Simulation summary

crystal, symmetry, functional, remark, energy relative to the C2/m structure [meV/atom]
lutetium indium oxide LuInO3, #194, AM05, doubtful: it includes the strain energy of another functional's geometry, -21.53
sodium bismuth titanium oxide NaBiTi2O6, #146, LAK, doubtful: it includes the strain energy of another functional's geometry, -55.81